Computed values

r²SCAN run on GaN (P6_3mc, hexagonal), wurtzite phase, tensile loading along [2-1-10] at a fixed pressure of −2 GPa, remaining stresses relaxed, stress and strain measured from the hydrostatically loaded crystal finished: distance between the Ga-N neighbours that the load stretches most (at 0% tensile strain) = 1.955 Å, distance between the Ga-N neighbours that the load stretches most (at 1% tensile strain) = 1.961 Å, distance between the Ga-N neighbours that the load stretches most (at 2.5% tensile strain) = 1.971 Å, distance between the Ga-N neighbours that the load stretches most (at 5% tensile strain) = 1.988 Å, distance between the Ga-N neighbours that the load stretches most (at 7.5% tensile strain) = 2.007 Å, distance between the Ga-N neighbours that the load stretches most (at 10% tensile strain) = 2.028 Å